Simulation summary

delta-MoN (space group P6₃mc), (101̄1) face | r2SCAN meta-GGA | surface formation energy: 2.3 J m⁻²
La3Sb2S (space group Fddd) | rev-vdW-DF2 | net magnetic moment μ: 0.0 μ_B/atom
Mg3NF3 (space group Pm-3m) | r2SCAN meta-GGA | shear modulus of elasticity: 92 GPa | Young's modulus of elasticity: 220 GPa
Cu₃AsSeS₃ (space group Cm), (021) face | r2SCAN meta-GGA | molecular H₂O adsorption energy (DFT, r2SCAN): -0.38 eV
KBePO₄ (space group Pna2₁) | r2SCAN meta-GGA | shear modulus of elasticity: 40 GPa | Young's modulus of elasticity: 98 GPa
Sc₆AsS₃ (space group C2/m) | r2SCAN meta-GGA | average surface energy of the equilibrium crystal shape: 0.78 J m⁻² | Wulff area fraction of the main facet family: 67 % | flatness of the equilibrium crystal shape: 1.003 | Wulff shape elongation: 1.02 | sphericity (Wulff construction): 0.81 | formation energy of a 5-nanometer particle: -1.411 eV per atom
CaAs₂O₆ (space group P3̄1m) | DD-r2SCANH with spin-orbit coupling | calculated E_gap: 7.3 eV
Ba2PbSb2O8 (space group R-3m) | HSE06 with spin-orbit coupling | ΔEg (smallest vertical gap minus band gap, HSE06 with SOC): 0.26 eV | decrease in the HSE06 bandgap on including SOC: 0.23 eV
RhSb2 (space group P21/c) | r2SCAN+rVV10 | bulk elastic modulus: 119 GPa
CsI₇ (space group Cmcm), (130) face | r2SCAN+rVV10 | surface formation energy: 0.1 J m⁻²
LiSr2NiN2 (space group Pmmm) | r2SCAN meta-GGA | shear modulus of elasticity: 37 GPa | Young's modulus of elasticity: 95 GPa
Co₇Ni₃ (space group Amm2) | r2SCAN meta-GGA | largest local moment: 1.96 μ_B | saturation magnetization: 1.62 T | abs((N_↑ − N_↓)/(N_↑ + N_↓)) at EF: 60 % | magnetic energy difference ΔE = E_other − EFM (lowest-energy other order): 97 meV per magnetic atom